gallium arsenide (GaAs) [No. 216], (110)-oriented surface, 18.0 Å thick slab, relaxed (1×1) surface cell, cleaved between planes 2.00 Å apart, both surfaces terminated by Ga and As, Ga atom 2.15 Å below the topmost atom by DFT-r2SCAN => atomic displacement along the outward surface normal from the bulk-truncated position 0.08 Å, lateral atomic relaxation from the bulk-truncated position 0.03 Å, Bader charge 0.72 e, shortest Ga-As interatomic distance 2.463 Å